First-principles data

With optB88-vdW//rev-vdW-DF2, we obtain for SiH3N(CH3)2 adsorbed on Si-terminated TaSi2(10-12) precovered with 7.9 Cl per nm² (1.53 nm² cell) (remark: the same calculation in rev-vdW-DF2 missed its lab check on clean surfaces; the surface itself rearranges; the layer rearranges into a higher form than its reference, and a lower one may exist; an adsorbed state may be short-lived; it may split as it lands; the layer has a lower arrangement that the search missed; may include a further rebuilding of the surface) a ΔE_ads (negative for stable adsorption) of -0.60 eV and a weakening of adsorption relative to the clean surface (positive if weaker) of 0.88 eV.
With RPBE//rev-vdW-DF2, we obtain for Mo(N(CH3)2)4 adsorbed on Si-terminated tetragonal MoSi2(112) precovered with 4.8 H per nm² (1.65 nm² cell) (remark: the same calculation in rev-vdW-DF2 missed its lab check on clean surfaces) a ΔE_ads (negative for stable adsorption) of -0.10 eV.
With vdW-DF2, we obtain for Ti(NMe2)4 adsorbed on bare θ-TaN(0001), ending in Ta (coverage 1.12 per nm², intact) (remark: the same calculation in r2SCAN+rVV10 missed its lab check; the surface is metastable, as it has a lower form; at best metastable, as a reacted form is lower in r2SCAN+rVV10) a binding energy to the surface (negative if bound) of -1.91 eV.
Calculations on ZrCp(NMe2)3 adsorbed on a free monolayer of WS2 (coverage 0.72 per nm², intact) with rev-vdW-DF2//r2SCAN+rVV10 (remark: not checked against measurements) yield a binding energy to the surface (negative if bound) of -0.71 eV.
Calculations on acetic acid adsorbed on bare Ge(111), with adatoms and rest atoms (2×2) (coverage 0.60 per nm², intact) with rev-vdW-DF2//r2SCAN+rVV10 (remark: the same calculation in r2SCAN+rVV10 missed its lab check; at best metastable, as a reacted form is lower in r2SCAN+rVV10) yield a binding energy to the surface (negative if bound) of -0.40 eV.
With rev-vdW-DF2, we obtain for adsorbed SiHCl3 on the Ni-terminated δ-phase Ni2Si(100) slab (lattice parameters b < a < c) with a preadsorbed Si coverage of 13.4 nm⁻² (1.05 nm² cell) (remark: this method missed its lab check on clean surfaces) a ΔE_ads (negative for stable adsorption) of -0.48 eV.
With rev-vdW-DF2, we obtain for Mo(CH2CHCH2)Cp(CO)2 adsorbed on Mo(110) precovered with 9.1 NH per nm² (1.75 nm² cell) (remark: this method missed its lab check on clean surfaces; the layer has a lower arrangement that the search missed) a ΔE_ads (negative for stable adsorption) of -3.03 eV.
With optB88-vdW//rev-vdW-DF2, we obtain for CH3* on Si-terminated PtSi(011) (b < a < c) at a preadsorbed Pt coverage of 17.7 nm⁻² (1.58 nm² cell) (remark: the same calculation in rev-vdW-DF2 missed its lab check on clean surfaces) a ΔE_ads (negative for stable adsorption) of -2.18 eV and a weakening of adsorption relative to the clean surface (positive if weaker) of 0.82 eV.
Calculations on Rh(acac)3 adsorbed on Rh(100) (acac: acetylacetonate) with rev-vdW-DF2 (remark: this method missed its lab check) yield a ΔE_ads (negative for stable adsorption) of -2.85 eV and a formation energy referenced to solid Rh and gas-phase CH4, H2O and H2 of 13.86 eV.
With r2SCAN+rVV10//rev-vdW-DF2, we obtain for atomic I adsorbed on Ni/Si-terminated NiSi(111) precovered with 1.9 dmap per nm² (1.54 nm² cell, dmap: 1-dimethylamino-2-propoxide) (remark: the same calculation in rev-vdW-DF2 missed its lab check on clean surfaces; the layer has a lower arrangement that the search missed) a ΔE_ads (negative for stable adsorption) of -3.03 eV.
Calculations on adsorbed SiH3CH3 on Co/Si-terminated CoSi2(110) with rev-vdW-DF2 (remark: this method missed its lab check; some starts fell apart, so it may be short-lived) yield a ΔE_ads (negative for stable adsorption) of -0.30 eV and a formation energy referenced to gas-phase CH4, SiH4 and H2 of -0.06 eV.
With rev-vdW-DF2, we obtain for methanol adsorbed on clean Ru(10-10) (coverage 1.09 per nm², intact) (remark: the same calculation in r2SCAN+rVV10 missed its lab check) a binding energy to the surface (negative if bound) of -0.90 eV.
Calculations on adsorbed N2 on a bare β-Si3N4 (0001) surface (coverage 0.67 per nm², intact) with r2SCAN+rVV10 (remark: not checked against measurements; the surface is metastable, as it has a lower form) yield a binding energy to the surface (negative if bound) of -0.62 eV.
Calculations on PH3 adsorbed on GaN(10-10), with one F on each top Ga and one H on each top N (coverage 1.01 per nm², intact) with ωB97M-V//r2SCAN+rVV10 (remark: not checked against measurements) yield a binding energy to the surface (negative if bound) of -0.45 eV.
With HSE06-D3//r2SCAN+rVV10, we obtain for HNMe2 adsorbed on fluorinated wurtzite ZnO(0001), with 5.6 bridging F per nm² (coverage 0.92 per nm², intact) (remark: not checked against measurements; the slab has an unscreened polarization field; a bond of the surface opens) a binding energy to the surface (negative if bound) of -1.70 eV.
Calculations on a SiHCl3 adsorbate on Si-terminated Mo3Si(110) bearing 8.9 C atoms nm⁻² (1.35 nm² cell) with RPBE//rev-vdW-DF2 (remark: the same calculation in rev-vdW-DF2 missed its lab check on clean surfaces; the surface itself rearranges; may include a further rebuilding of the surface) yield a ΔE_ads (negative for stable adsorption) of 0.30 eV.